First-principles data

When interstitial H near the interface of SiO2 on GaN(1-100) (2.9 Å into the amorphous SiO2 from interface 2, bonded to 1 O at charge +1, bonded to 2 Ga at charge -1) is calculated with hybrid DFT (HSE06) (remark: one site in one model; one charge is only metastable; its depth differs with its charge; this method missed its lab check), the transition level above valence band of amorphous SiO2 (+1/-1) is 4.84 eV and the transition level below conduction band of amorphous SiO2 (+1/-1) is 2.63 eV.
When a germanium vacancy close to the interface between SiO$_{2}$ and Si$_{0.75}$Ge$_{0.25}$(110) strained to the Si lattice constant (d = 4.6 Å from interface 2 into Si$_{0.75}$Ge$_{0.25}$, NN: 4 Si) is calculated with hybrid DFT (HSE06) (remark: one site in one model; one charge is only metastable; a nearby site is lower; a lower state of another sort isn't counted; includes a wider rearrangement of the stack; the carrier is trapped on other atoms nearby; its rebonding leaves an atom further out short of a bond; this method missed its lab check), the transition level above valence band of amorphous SiO2 (-1/-2) is 2.73 eV and the transition level below conduction band of amorphous SiO2 (-1/-2) is 4.74 eV.
We ran hybrid DFT (HSE06) on Si-site N near the boundary between SiO$_{2}$ and polar-face 4H-SiC (C-coordinated site (CN = 4) in 4H-SiC, d = 0.6 Å from interface 2, (000$\bar{1}$) C face in contact with SiO$_{2}$) (remark: one site in one model; one charge is only metastable; includes a wider rearrangement of the stack; this method missed its lab check) and found that its transition level above valence band of amorphous SiO2 (-1/-3) is 6.55 eV, its transition level below conduction band of amorphous SiO2 (-1/-3) is 0.92 eV, its transition level above valence band of 4H-SiC (-2/-3) is 4.04 eV, its transition level below conduction band of 4H-SiC (-2/-3) is -0.90 eV, its transition level above valence band of amorphous SiO2 (-2/-3) is 6.39 eV and its transition level below conduction band of amorphous SiO2 (-2/-3) is 1.08 eV.
When an O vacancy near the interface of SiO2 on relaxed Si0.25Ge0.75(001) (0.0 Å into the amorphous SiO2 from interface 1, at a site bonded to 2 Si) is calculated with hybrid DFT (HSE06) (remark: one site in one model; one charge is only metastable; this method missed its lab check), the transition level above valence band of amorphous SiO2 (0/-2) is 6.55 eV, the transition level below conduction band of amorphous SiO2 (0/-2) is 0.92 eV, the transition level above valence band of Si0.25Ge0.75 (-1/-2) is 1.09 eV, the transition level below conduction band of Si0.25Ge0.75 (-1/-2) is -0.26 eV, the transition level above valence band of amorphous SiO2 (-1/-2) is 5.45 eV and the transition level below conduction band of amorphous SiO2 (-1/-2) is 2.03 eV.
When H interstitial near the o-HfO$_{2}$(100)/a-SiO$_{2}$ interface (interface 1, 3.5 Å deep in orthorhombic HfO$_{2}$, binds 1 O when in charge state +1 and 3 Hf when in charge state -1) is calculated with hybrid DFT (HSE06) (remark: one site in one model; a metastable level; the H stays a proton, with its electrons on the stack's own atoms; this method missed its lab check), the transition level above valence band of amorphous SiO2 (0/-1) is 3.03 eV and the transition level below conduction band of amorphous SiO2 (0/-1) is 4.44 eV.